Calculated properties

Crystal  Space group  Theory  Remark  Formation energy per atom [eV/atom]
SrPdP  P63/mmc  r2SCAN+SOC  -  -1.12
Al5Bi2As2Sb  R3m  PBEsol+SOC  doubtful: it includes the strain energy of another functional's geometry  -0.08